Calculated properties

Crystal; Case; Theory; Remark; Electronic energy of the product complex relative to the separated reactants [kJ/mol]
Ga–O bond cleavage in Ga(OH)₂(H₂O)-OGa(OH)₂(H₂O) (Ga₂O₃ cluster model) by two HF molecules in aqueous solution; reactants plus 3 explicit H2O, preformed etchant complex conc. 1 M, incoming group attaches to the metal first; ωB97M-V/SMD//B3LYP-D4; "this method missed its lab check; includes the metal's uptake of water; the metal may hold too few waters; forms with a further bridge, which can be much lower, were left out"; -150.1
aqueous cleavage of the Ge-Ge bond of Ge(OGeH3)3-GeH3 (a cluster model of germanium under its native oxide) by F⁻; 3 extra explicit H2O, [etchant] = 1 M, associative pathway; ωB97M-V/SMD//B3LYP-D4; this method missed its lab check; -53.2
NH₄⁺-assisted In–O cleavage by aqueous HF₂⁻ in the In(OH)₂(H₂O)-OIn(OH)₂(H₂O) model of In₂O₃; reactants plus 3 explicit H2O, preformed etchant complex conc. 1 M, incoming group attaches to the metal first; ωB97M-V/SMD//B3LYP-D4; "this method missed its lab check; includes the metal's uptake of water; the metal may hold too few waters; forms with a further bridge, which can be much lower, were left out"; -132.2
aqueous cleavage of the Si-O bond of Si-OH at a corner of the cage Si4O6, whose other corners bear H (a cluster model of SiO2) by HF; 3 extra explicit H2O, [etchant] = 1 M, associative pathway; ωB97M-V/SMD//B3LYP-D4; this method missed its lab check; -27.4
Si–O bond scission in Si(CH₃)₃-OH, a molecular model of low-k organosilicate glass, via acidic hydrolysis with H₃O⁺ in water; microsolvated by 3 additional H2O, c(etchant) = 1 mol/L, direct path without an adduct; ωB97M-V/SMD//B3LYP-D4; "this method missed its lab check; a structure keeps a stray imaginary mode; probably too high, as the hydronium must stay beside the bond"; -33.6
H₃PO₄-mediated water attack that cleaves the Si–O bond of Si(CH₃)F₂-OSiH₃ (a molecular model of a low-κ organosilicate) in aqueous solution; 3 extra explicit H2O, [etchant] = 1 M, associative pathway; ωB97M-V/SMD//B3LYP-D4; this method missed its lab check; -21.2
B-O bond breaking by aqueous HF etchant in a B(OH)₂-OSi(OH)₃ cluster model of BSG (borosilicate glass); without additional explicit water molecules, etchant 1 mol L⁻¹, associative route; ωB97M-V/SMD//B3LYP-D4; this method missed its lab check; -44.8
the aqueous oxidation of the Si-H bond of SiH(GeH3)(OH)-H (a cluster model of SiGe) by peracetic acid; 3 further explicit waters, etchant at 1 mol/L, multistep oxidation; ωB97M-V/SMD//B3LYP-D4; this method missed its lab check; -496.5